Calculations on FeGeMoO6 (P42nm) (at 600 K) with r²SCAN+U yield a lattice contribution to the thermal conductivity of 6.8 W/m-K, an isotope-pure lattice thermal conductivity (LTC) of 6.9 W/m-K, a lattice thermal conductivity of a polycrystal with 100 nm grains of 5.3 W/m-K, a lattice component of thermal diffusivity of 1.9 mm²/s, a CV of 3.67 MJ/(m³ K) and a heat-capacity-weighted phonon–phonon linewidth in per cent of frequency of 3.9.